At the r²SCAN+rVV10 level, a short-circuited metal-insulator-metal stack (metal: Cu(111), insulator: wurtzite GaN(0001)) (8 cation planes thick, fcc Cu strained to fit the film, abrupt single-domain model, at the interface that the polarization points away from) (remark: not checked against measurements) shows an areal density of contacts from the film's N to the electrode's Cu of 16.3 per nm², a shortest length of contacts from the film's N to the electrode's Cu of 1.98 Å, a mean length of contacts from the film's N to the electrode's Cu of 2.14 Å, an areal density of contacts from the film's Ga to the electrode's Cu of 21.2 per nm², a shortest length of contacts from the film's Ga to the electrode's Cu of 2.70 Å and a mean length of contacts from the film's Ga to the electrode's Cu of 2.86 Å.